* Rb2Ni3F8 (C2/m): r²SCAN+U electron density-of-states effective mass 11 m_e, conduction band effective density of states Nc at 300 K 9.1e+20 per cm³, energy distance to the next-lowest conduction band with the same spin orientation 0.00 eV, ΔE from CBM to opposite-spin CBM 0.21 eV, hole mass 10 m_e, effective hole mass for density of states calculations 7.9 m_e
* NdZnB5O10 (P21/c): r²SCAN electron density-of-states effective mass 0.77 m_e, conduction band effective density of states Nc at 300 K 1.7e+19 per cm³, energy separation to the next conduction band 0.56 eV, hole mass 9.9 m_e, effective hole mass for density of states calculations 12 m_e, VB effective density of states at 300 K 1e+21 per cm³